Calculated properties

According to HLE17, orthorhombic K5H4F (Immm) has a hole mass (harmonic mean over directions) of 2.749 m_e. According to LDA, LiMgN3O6 (R3m) has a hole mass (harmonic mean over directions) of 2.463 m_e. According to r²SCAN, TlAlPAs (Cm) has a hole mass (harmonic mean over directions) of 0.141 m_e. At the vdW-DF-cx+U+SOC level, rhombohedral calcium lanthanum zirconium oxide (CaLa2ZrO6) (R-3) shows a hole mass (harmonic mean over directions) of 2.010 m_e. According to LMBJ, trigonal SrCaS2O8 (P-3m1) (remark: doubtful) has a hole mass (harmonic mean over directions) of 4.259 m_e. At the r²SCAN level, orthorhombic magnesium cadmium zinc telluride (Mg2CdZn2Te5) (Imm2) shows a hole mass (harmonic mean over directions) of 0.346 m_e. According to r²SCAN, InGa3SbAs3 (Amm2) (remark: doubtful: the gap is so narrow that the bands may be inverted) has a hole mass (harmonic mean over directions) of 0.063 m_e. At the TASK level, orthorhombic indium gallium magnesium oxide (InGaMgO4) (Imma) shows a hole mass (harmonic mean over directions) of 1.422 m_e. At the rVV10 level, monoclinic LuSbBr6 (C2) shows a hole mass (harmonic mean over directions) of 1.512 m_e, a shear modulus (Hill average) of 7.03 GPa, a Young's modulus (Hill average) of 18.12 GPa and a Poisson's ratio (Hill average) of 0.290. According to LDA, monoclinic MgBiS2I (C2/m) has a hole mass (harmonic mean over directions) of 0.629 m_e. At the AM05 level, monoclinic Sr6STeSe4 (C2/m) shows a hole mass (harmonic mean over directions) of 0.431 m_e. According to optB86b-vdW, trigonal magnesium zinc mercury sulfide (Mg3Zn2HgS6) (P3m1) has a hole mass (harmonic mean over directions) of 0.499 m_e. At the BEEF-vdW level, Zn2Cd2SSe2Te (Amm2) shows a hole mass (harmonic mean over directions) of 0.158 m_e, a highest zone-centre vibration of the computed cell of 234.8 cm⁻¹ and an energy of mixing from Cd4SSe2Te and Zn4SSe2Te in the Amm2 structure of 15.53 meV/atom. According to r²SCAN, CsRbCdBe2O4 (Cm) (remark: doubtful) has a hole mass (harmonic mean over directions) of 2.706 m_e. At the PBEsol level, tetragonal cesium rubidium calcium antimonide (CsRbCa2Sb2) (P4mm) (remark: doubtful) shows a hole mass (harmonic mean over directions) of 0.942 m_e. At the optB88-vdW level, monoclinic calcium vanadium oxide (Ca2V2O7) (C2/m) (remark: doubtful) shows a hole mass (harmonic mean over directions) of 3.008 m_e.